DFT results

- nickel monoaluminide (No. 221), random substitution of aluminum by tin, 25.0 per 100 lattice sites, or 50% of the Al sites, atoms at rest, averaged over directions: LDA + Kubo-Greenwood on PBEsol geometries (remark: the lattice partly rebuilt itself on relaxing; a cell changed shape, which a film might not allow) residual electrical resistivity 37.6 micro-ohm cm, residual electrical resistivity normalized by defect concentration 1.5 μΩ cm per % of sites